DFT results

HSE06 ΔSCF on r²SCAN geometries gives the O atom (of those within 4 Å) whose 1s level changes most at interstitial H (charge -1) in amorphous InGaZnO4 of low density (4.75 g/cm³) (remark: not checked against measurements; a learned potential made the glass; some sites aren't minima in HSE06; some sites include a lasting rearrangement of the glass; most sites probably have a lower form) a 1σ width of the O 1s core-level shift (CLS) distribution for 32 sites of 0.49 eV.
LAK ΔSCF on r²SCAN geometries gives the O atom (of those within 4 Å) whose 1s level changes most at interstitial H (charge -1) in amorphous indium gallium zinc oxide with an atomic ratio of In:Ga:Zn = 2:1:3 (remark: not checked against measurements; a learned potential made the glass; some sites aren't minima in HSE06; some sites include a lasting rearrangement of the glass; most sites probably have a lower form) a 1σ width of the O 1s core-level shift (CLS) distribution for 8 sites of 0.28 eV.